Computed values

1. CsRbSnS3 (C2/m): r²SCAN+rVV10 electrons per atom (filled shells, Cs 5p) 6.0, band centre from the valence band top (filled shells, Cs 5p) -7.25 eV, electrons per atom (filled shells, Rb 4p) 6.0, band centre from the valence band top (filled shells, Rb 4p) -9.72 eV, electrons per atom (filled shells, Sn 5s) 1.1, band centre from the valence band top (filled shells, Sn 5s) -7.73 eV
2. NaSiBO4 (No. 173): hybrid DFT (HSE06) theoretical least direct gap 7.47 eV, theoretical band gap with spin-orbit coupling 7.47 eV
3. PtCu6Ga2 (No. 15): DFT (r2SCAN) mean Bader charge (Pt) -1.01 e, mean Bader charge (Cu) 0.01 e, mean Bader charge (Ga) 0.47 e
4. Ca5PoSe4 (No. 87): r²SCAN+rVV10 distance to the next valence band 0.00 eV
5. BaLuAgSe3 (No. 63): r²SCAN+rVV10 electron density of states mass 0.69 m_e, effective density of conduction states at 300 K 1.4e+19 per cm³, distance to the next conduction band 0.36 eV, hole mass 0.63 m_e, hole density of states mass 0.69 m_e, effective density of valence states at 300 K 1.4e+19 per cm³
6. Zr8Co2Pt (C2/m): DFT (r2SCAN) states at Fermi level with spin-orbit coupling 0.80 per eV per atom, cohesive energy with spin-orbit coupling 5.63 eV/atom
7. Ga2S3 (No. 166): r²SCAN+rVV10 mean electron effective mass 0.26 m_e
8. Rh2ZnAl (No. 123): DFT (r2SCAN) field gradient Vzz (Al) -0.09 ×10²¹ V/m², field gradient's asymmetry (Al) 0.00, quadrupole coupling size (Al) 0.306 MHz, highest NQR line (Al) 0.092 MHz
9. Cs2PbCd2S4 (No. 12): hybrid DFT (HSE06) theoretical least direct gap 2.93 eV, theoretical band gap with spin-orbit coupling 2.38 eV, theoretical least direct gap with spin-orbit coupling 2.64 eV
10. BaZn3V2O8(OH)2 (No. 166): GW (G0W0 from r²SCAN) theoretical least direct gap 5.65 eV, quasiparticle weight at valence top 0.77, quasiparticle weight at conduction bottom 0.75, theoretical band gap with spin-orbit coupling 5.43 eV, theoretical least direct gap with spin-orbit coupling 5.64 eV
11. BaMgZn2Ge2 (No. 164): DFT (r2SCAN) interband ε2 (3 eV) 22, interband ε2 (5 eV) 5.9
12. NbRhZn (No. 44): DFT (r2SCAN) states at the Fermi level per eV per atom of its element (Nb 4d) 0.94, states at the Fermi level per eV per atom of its element (Rh 4d) 0.39, states at the Fermi level per eV per atom of its element (Zn 3d) 0.018
13. Ag2AuSn4 (No. 12): DFT (r2SCAN) states at the Fermi level 0.36 per eV per atom
14. MgZnSnO4 (Imma): DFT (r2SCAN) mean Bader charge (Mg) 1.75 e, mean Bader charge (Zn) 1.34 e, mean Bader charge (Sn) 2.51 e, mean Bader charge (O) -1.40 e
15. LaNiPtAl5 (No. 44): DFT (r2SCAN) colour CIELAB (L*) 80, colour CIELAB (a*) -3, colour CIELAB (b*) 1, colour CIELAB (C*) 3
16. CaTiPd2 (No. 123): DFT (r2SCAN) states at the Fermi level 0.72 per eV per atom
17. Ca2Ni5Ga4 (No. 69): DFT (r2SCAN) plasma frequency 3.42 eV, rms Fermi velocity 4.04 ×10⁵ m/s, resistivity times mean free path 19.0 ×10⁻¹⁶ Ω m², lowest plasma frequency 2.33 eV, highest plasma frequency 4.72 eV, resistivity times mean free path along best axis 10.9 ×10⁻¹⁶ Ω m²
18. Ti3Rh2Au3 (P-62m): DFT (r2SCAN) field gradient Vzz (Ti) 3.40 ×10²¹ V/m², field gradient's asymmetry (Ti) 0.49, quadrupole coupling size (Ti) 20.3 MHz, highest NQR line (Ti) 4.25 MHz, field gradient Vzz (Rh) 5.33 ×10²¹ V/m², field gradient's asymmetry (Rh) 0.00
19. NiAsSe (P21/c): DFT (r2SCAN) site moments (Ni) 0.14 μB
20. TaWO4 (No. 65): r²SCAN+U bulk over shear modulus 3.02, longitudinal sound speed 5.86 km/s, transverse sound speed 2.81 km/s, mean sound speed 3.16 km/s, Debye temperature 410 K, minimum lattice thermal conductivity 1.2 W/(m K)
21. BaSrNb4O12 (No. 123): r²SCAN shifted to the HSE06 gap refractive index at long wavelengths 2.27, electronic permittivity 5.15, refractive index at 589 nm 2.39, birefringence at long wavelengths 0.000, birefringence at 589 nm 0.000, Abbe number 14; vs experiment: Ba0.5Sr0.5Nb2O6 (alloy, P4bm): refractive index 2.2734 (single crystal, at 632.8 nm, along c), size of the birefringence 0.039 (single crystal, at 632.8 nm, 298 K)
22. CePuI4 (No. 74): r²SCAN+U net magnetic moment 1.33 μB/atom
23. Ca3MgZn3 (C2/m): DFT (r2SCAN) states at the Fermi level per eV per atom of its element (Ca 3d) 0.72, states at the Fermi level per eV per atom of its element (Zn 3d) 0.005
24. YPd2Zn5 (No. 71): DFT (r2SCAN) formation energy -0.45 eV/atom